## Cr2Pt9Cu (space group I4/mmm), I4/mmm chemical order, 56% hetero-pairs
DFT (PBEsol) results
magnetic moment per atom: 0.37 μ_B/atom

## WOS (space group P4/nmm)
DFT (r2SCAN) results
electronic density of states near the Fermi level (within about 0.2 eV): 0.449 states/eV per atom
Voigt–Reuss–Hill shear modulus: 22.74 GPa
polycrystalline Young's modulus (Hill): 61.16 GPa
elastic stiffness constant C11: 236.0 GPa
elastic stiffness constant C12: 149.7 GPa
elastic stiffness constant C13: 12.22 GPa